Simulation summary

r²SCAN gives BaSbAs (#11) (-1% uniaxial strain along [001]) a longest Sb bond length in the first coordination shell of 2.898 Å and a mean lateral strain ε_lat of 0.267 %. r²SCAN+D3(BJ) predicts that Sb2S7 (#2) (-3% biaxial strain in the (001) plane) has a longest Sb bond length in the first coordination shell of 2.577 Å. r²SCAN predicts that Sc5Sb4S (#71) (-0.8% uniaxial strain along [010]) has a longest Sb bond length in the first coordination shell of 2.949 Å and a mean lateral strain ε_lat of 0.105 %. GGA-PBEsol predicts that Sb2O3 (#56) (-1.5% uniaxial strain along [001]) has a longest Sb bond length in the first coordination shell of 2.068 Å and a mean lateral strain ε_lat of 0.287 %. r²SCAN+D3(BJ) gives C8H7SbTe2 (P21) (-1% biaxial strain in the (001) plane) a longest Sb bond length in the first coordination shell of 1.777 Å and a strain along the (001) plane normal of 1.429 %. r²SCAN predicts that Ga6AlInAs7Sb (Cm) (-1% uniaxial strain along [001]) has a longest Sb bond length in the first coordination shell of 2.737 Å and a mean lateral strain ε_lat of 0.230 %. r²SCAN gives InGaPSb (#17) a longest Sb bond length in the first coordination shell of 2.755 Å. GGA-PBEsol gives Ti6CrSb2 (#38) (-2% uniaxial strain along [001]) a longest Sb bond length in the first coordination shell of 2.829 Å and a mean lateral strain ε_lat of 0.819 %.